First-principles data

crystal	symmetry	method	remark	magnetic moment [μB/atom]
K$_2$HfAs$_6$O$_{12}$	P-3	DFT (r2SCAN)	-	0.00
SnSeS	P2$_1$/m	r²SCAN+rVV10	-	0.00
Hf$_2$TcIr	Amm2	DFT (r2SCAN)	-	0.00
DyMgCu$_4$	F-43m	DFT (r2SCAN)	4f moments left out	0.00
LiAgIn2	Fm-3m	DFT (r2SCAN)	-	0.00
LuNiZn$_4$	P-6m2	DFT (r2SCAN)	-	0.00
ZrAg$_2$Zn	Fm-3m	DFT (r2SCAN)	-	0.00
Sn$_3$Se$_2$Br$_2$	R-3m	r²SCAN+rVV10	-	0.00
ThPaPt$_2$	P2$_1$/c	DFT (r2SCAN)	the magnetic order is undecided	0.00
W$_2$MoSe$_4$S$_2$	P3m1	r²SCAN+D4	-	0.00
Tl$_3$AsO$_4$	Imm2	DFT (r2SCAN)	-	0.00
WIrPt	Pnma	DFT (r2SCAN)	-	0.00
SrAtF	P4/nmm	r²SCAN+rVV10	-	0.00
Be4Al3B4	I4/mmm	DFT (r2SCAN)	-	0.00
Pd2PbSb	P-6m2	DFT (r2SCAN)	-	0.00
Na$_4$Al$_3$BS$_8$	P-4	r²SCAN+rVV10	-	0.00
ZrCl$_2$F	Cmcm	r²SCAN+D4	-	0.00
AgGaCl$_5$	I-4	r²SCAN+rVV10	-	0.00
LiPbBi2	P4/mmm	DFT (r2SCAN)	-	0.00
SnTaO$_3$F	Cc	DFT (r2SCAN)	-	0.00
cristobalite-type BPO$_4$	I-4	DFT (r2SCAN)	-	0.00
Na2S2O6	P321	DFT (r2SCAN)	-	0.00
wolframite-type InVO4	P2/c	DFT (r2SCAN)	-	0.00
B3AsS6	Pa-3	DFT (r2SCAN)	-	0.00